* InGaZnO4 (P2/m, No. 10), substitutional phosphorus impurity at the oxygen site, ordered-cation cell, O site, neighbours 2 Ga + 2 Zn, d_avg = 2.03 Å, M = 0 μB (q = +1), M = 1 μB (q = 0), metastable at q = +1: HISS (remark: one charge is never the lowest (negative U); other motions may carry the capture; one vibration describes it poorly; from an extrapolated curve; such barriers missed their lab check, and real ones can be far lower) non-radiative hole-capture barrier by Marcus theory, starting from charge state 0 0.02 eV
* N atom transfer from adsorbed CCN to the Al-terminated θ-CuAl2(001) surface, leaving C2*: rev-vdW-DF2 (remark: not checked against measurements) reaction energy with each species adsorbed separately -0.15 eV
* cyclo[CH2CH2CH2CH2CH2CH] adsorbed on Si-terminated tetragonal MoSi2(112): optB88-vdW//rev-vdW-DF2 (remark: the same calculation in rev-vdW-DF2 missed its lab check) energy of formation from CH4(g) and H2(g) 3.06 eV
* electron-induced loss of a singly charged chlorine cation from gas-phase CoCl(CO) leaving neutral Co(CO) and 2 free electrons: r2SCAN-D4//ωB97X-D3(BJ) (remark: not checked against measurements) 0 K thermochemical limit for the reaction 17.72 eV
* F-covered Si(100)-p(2×1) with all dimers doubly occupied (one F per dimer Si), N atom (bonded to 2 H and N; donating an H bond to F) of intact adsorbed N2H4, adsorption density 0.85 nm⁻²: r2SCAN+rVV10 d(N–H) 1.02 Å, d(N–N) 1.44 Å, H···F hydrogen-bond length (as donor) 2.17 Å, height relative to the topmost heavy atom of the surface before adsorption -0.2 Å
* nitrogen-on-oxygen substitutional defect in amorphous indium-gallium-zinc oxide (In:Ga:Zn molar ratio of 1:4:1), charge +1, as N bonded to an O, with O bonded to Ga at 1.89 Å, In at 2.05 Å, and N bonded to Ga at 1.92 Å, Ga at 1.92 Å: DFT (r2SCAN) (remark: a learned potential made the glass) O–N bond length 1.512 Å, highest harmonic vibrational frequency of the defect atoms (host fixed) 801 cm^-1, Bader charge q_Bader of that O -0.95 e, Bader charge q_Bader of that N -0.89 e
* reaction Ru(EtCp)(dmpd)* + O* → Ru(dmpd)* + cyclo[C(CH2CH3)(O)CHCHCHCH]* on Ru(0001), dmpd: 2,4-dimethylpentadienyl: r2SCAN+rVV10//rev-vdW-DF2 (remark: this method puts whole depositions too far uphill; an adsorbed state has a lower form, perhaps behind a barrier) reaction energy with each species adsorbed separately -1.08 eV
* Te:HfO2 in the non-polar Pbcn phase, 12.5% Te on cation sites, zero external stress, random alloy modelled by one Hf28Te4O64 SQS: r2SCAN+rVV10 mean Bader charge on Te atoms 2.49 e, mean Bader charge on Hf atoms 2.74 e, mean Bader charge on O atoms -1.35 e
* SiO2 (amorphous, Si:OH = 6:1, model formula Si36O75H6), reaction Si-O + NH3 → Si-NH2 + H-O of one molecule with one Si-O bond, one site chosen for a low-lying TS, d(Si–O) = 1.64 Å, ∠Si–O–Si = 120°, 4 O on the attacked Si, 2 Si on the leaving O: rev-vdW-DF2 on r2SCAN+rVV10 geometries (remark: not checked against measurements; the glass is a bond-switching model) energy of the pre-reaction complex relative to the gas-phase molecule and the bare glass -0.55 eV
* amorphous indium-gallium oxide (3:1 In:Ga), Ga atom (bonded to 4 O; 3.42 Å from the defect) at interstitial H (charge -1; as H on metal; nearest metals In at 1.8 Å, In at 1.9 Å, Ga at 3.1 Å, In at 3.2 Å and In at 3.4 Å): LAK on r2SCAN geometries (remark: such values missed their lab check; a learned potential made the glass; usually not the lowest form at this charge; includes a lasting rearrangement of the glass) ⁷¹Ga NMR quadrupolar coupling parameter C_Q 14.4 MHz
* SiH3(NEt2) adsorbed on bare C54-TiSi2(001), coverage 0.64 × 10¹⁴ cm⁻², molecular state: rev-vdW-DF2 (remark: not checked against measurements; the thin slab distorts; the surface is metastable, as it has a lower form; a bond of the surface opens) binding energy to the surface (negative if bound) -1.47 eV
* F dopant at the O site of amorphous Ga-Zn-O with cation ratio Ga:Zn = 1:2, O site originally coordinated by two Ga (1.86, 1.87 Å) and one Zn (2.00 Å), Fermi level at the CBM, referenced to ½F2 and ½O2: DD-PBE0 (remark: a learned potential made the glass; not checked against measurements; one site in one model; includes a lasting rearrangement of the glass) energy required to form the defect in charge state -1 0.12 eV
* Ta at the Σ5 (310)[001] symmetric tilt grain boundary in bcc Mo, most stable site, one solute atom per 0.78 nm²: DFT (r2SCAN) minimum Ta-Mo distance from the solute 2.67 Å, q_Bader of the Ta solute 0.62 e, atomic volume of the Ta solute (Voronoi) 17.8 Å^3
* gas-phase DEA channel In(OAc)3 + e⁻ → In(OAc)2⁻ + OAc: r2SCAN-D4//ωB97X-D3(BJ) (remark: not checked against measurements) 0 K thermochemical limit for the reaction 1.31 eV
* the gas-phase ion-pair formation e⁻ + ZnH(SMe) → Zn(SMe)⁺ + H⁻ + e⁻: PBE0-D3(BJ)//ωB97X-D3(BJ) (remark: not checked against measurements) 0 K thermochemical limit for the reaction 10.37 eV
* aqueous half-reaction [RuF6]²⁻ + e⁻ ⇌ [RuF6]³⁻: r2SCAN-D4/SMD//B3LYP-D4 with no outer waters and a literature proton hydration energy (remark: the same calculation in ωB97M-V/SMD missed its lab check; the method's mean absolute error on like measurements is 0.26 V) standard half-cell reduction potential versus SHE -1.07 V
* gas-phase electron-impact dissociative ionization InH3(PH3) + e⁻ → InH3⁺ (weakly bound complex) + PH3 + 2e⁻: r2SCAN-D4//ωB97X-D3(BJ) (remark: not checked against measurements) 0 K thermochemical limit for the reaction 9.94 eV
* fragmentation of a C6 chain adsorbed on Al-terminated RuAl(100) into surface-bound CCCC and C2, chain-C6: a chain of bare carbon atoms: harmonic transition-state theory on optB88-vdW//rev-vdW-DF2 (remark: the same calculation in rev-vdW-DF2 missed its lab check on barriers) log10 k_fwd (s⁻¹) at 200 °C -3.5, log10 k_fwd (s⁻¹) at 300 °C -0.8, log10 k_fwd (s⁻¹) at 400 °C 1.2, log10 of the reverse rate constant in s⁻¹ at 300 °C, per site at unit coverages 2.4
* α-SiO2(0001) (quartz) bearing 9.7 geminal Si-OH groups per nm², ordered monolayer of the aminosilane C15H35NOSi (O-H* + R-SiMe2(NMe2) → O-SiMe2R* + HNMe2, R = 11-hydroxyundecyl), surface density 2.44 molecules per nm², 2 in each cell: r2SCAN+rVV10 on rev-vdW-DF2 geometries (remark: not checked against measurements) SAM formation energy per molecule vs the unfunctionalized surface and gas-phase precursor (negative if exothermic) -1.30 eV
* clean monoclinic ZrO2(-111), ordered monolayer of the alcohol C18H38O (R-OH → RO* + H*, R = octadecyl, H* on a surface anion), surface density 2.25 molecules per nm², 1 in each cell: rev-vdW-DF2 number of tail bonds in the gauche conformation 0 per cell, mean number of adsorbate–substrate bonds 1 per molecule, O–Zr adsorption bond length (O of the molecule, Zr of the surface) 2.00 Å
* GaN (P63mc, No. 186), Ga-site Ca at the (0001) ESF, charge state -1: HSE06 on r2SCAN geometries (remark: not checked against measurements) dopant segregation energy at the site closest to the fault plane, taken from the side of the polar fault with the lower dopant energy, negative values meaning segregation is favored 0.356 eV, dopant segregation energy at the most favorable site near the fault, taken from the side of the polar fault with the lower dopant energy, negative values meaning segregation is favored 0.150 eV
* single Al atom on suspended single-layer 1H-MoTe2 with one V_Te in the top face: HSE06+rVV10 on r2SCAN+rVV10 geometries (remark: not checked against measurements) activation energy for passing through the sheet from above, starting from the landing site 3.51 eV, energy barrier for penetration through the sheet from below, measured from the landing site 1.39 eV
* 2H-WSe2, substitutional oxygen impurity at the selenium site, Δμi = 0 for all elements, relative to the elemental phases: rev-vdW-DF2 with HSE06 band edges (remark: not checked against measurements) defect formation energy at mid-gap -1.65 eV, preferred defect charge q with the electron chemical potential at mid-gap 0.00 e
* non-crystalline In–Ga–Zn oxide with [In]:[Ga]:[Zn] = 4:1:1, O atom (bonded to 1 In, 2 Ga and 1 Zn; 3.65 Å from the defect) at interstitial H (charge +1; as a hydroxyl; nearest metals In at 2.3 Å, In at 2.6 Å, Zn at 2.6 Å, In at 2.6 Å and In at 2.8 Å): LAK on r2SCAN geometries (remark: such values missed their lab check; a learned potential made the glass) ¹⁷O C_Q 3.25 MHz